compound & space group & system & functional & remark & work function [eV] \\
\hline
ZrRuFeSn & F4̄3m & (110)-oriented surface, 6.7 Å thick layer & HSE06 hybrid DFT & doubtful: this k-mesh is coarse for a metal & 4.08 \\
Ru2AlSi & P4/mmm & (110) surface, 6.2 Å film & HSE06 hybrid DFT & doubtful & 4.74 \\